Computed values

| formula | space group | system | method | remark | defect formation energy [eV] |
|---|---|---|---|---|---|
| TiTaSi₂ | P6̄m2, No. 187 | neutral Ta vacancy (V_Ta), 36-atom cell, from the pure elements | r2SCAN meta-GGA | doubtful | 1.91 |
| YLuTa₂O₈ | P2, No. 3 | neutral Li interstitial (Liᵢ), 24-atom cell, from the pure elements | optB88-vdW | doubtful: it includes the strain energy of another functional's geometry | 0.63 |
| HfWO₄ | P2₁, No. 4 | neutral O vacancy (V_O) (site 4 of 4), 24-atom cell, from the pure elements | DFT (PBEsol) | - | 5.63 |
| GaAl₂As₃ | P3m1, No. 156 | neutral As antisite on the Al site (As_Al) (site 2 of 2), 24-atom cell, from the pure elements | PBEsol+D3 | doubtful: it includes the strain energy of another functional's geometry | 2.18 |
| WVS4 | P-6m2 | neutral S vacancy (next to 3 V), 24-atom cell, from the pure elements | PBE+D3(BJ) | - | 2.05 |
| MnZnTe2 | P-4m2 | neutral Mn vacancy, 32-atom cell, from the pure elements | DFT (PBEsol) | - | 1.03 |
| cobalt antimony sulfide | P2₁3, No. 198 | neutral S antisite on the Sb site (S_Sb), 24-atom cell, from the pure elements | r2SCAN meta-GGA | - | 0.53 |
| GeSi₂N₄ | Pm, No. 6 | neutral N vacancy (V_N) (site 8 of 8), 28-atom cell, from the pure elements | DFT-LDA | doubtful: it includes the strain energy of another functional's geometry | 6.16 |
| thortveitite-type YDS | - | neutral O vacancy (V_O) (site 1 of 3), 33-atom cell, from the pure elements | SCAN | doubtful: it includes the strain energy of another functional's geometry | 6.56 |
| ordered AlP₀.₅Sb₀.₅ | P4̄m2, No. 115 | neutral Al antisite on the Sb site (Al_Sb), 32-atom cell, from the pure elements | DFT (PBE) | doubtful: it includes the strain energy of another functional's geometry | 2.25 |
| ZrTiN₂O | Cc, No. 9 | neutral N vacancy (V_N) (site 2 of 2), 30-atom cell, from the pure elements | SevenNet-l3i5+D3(BJ) (machine-learned potential) | - | 3.20 |
| rock-salt thallous bromide | Fm3̄m, No. 225 | neutral H interstitial (Hᵢ), 32-atom cell, Br-rich | PET-OMat-S (machine-learned potential) | - | 1.79 |
| YGa₄AlN₆ | Cm, No. 8 | neutral Ga vacancy (V_Ga) (site 2 of 2), 36-atom cell, from the pure elements | DFT (PBE) | - | 7.07 |
| SnSi7 | Pm | neutral Si vacancy (site 2 of 7), under -1% of biaxial strain in the (001) plane ({10-10} on the underlying hexagonal axes), 32-atom cell, Sn-rich | DFT (PBEsol) | - | 1.36 |
| LaAu | Cmcm, No. 63 | neutral La vacancy (V_La), under -0.5% of biaxial strain in the (001) plane, 24-atom cell, La-rich | DFT (PBEsol) | - | 2.68 |
| LuTlSe2 | R-3m | neutral Se vacancy, 28-atom cell, from the pure elements | r2SCAN meta-GGA | - | 4.11 |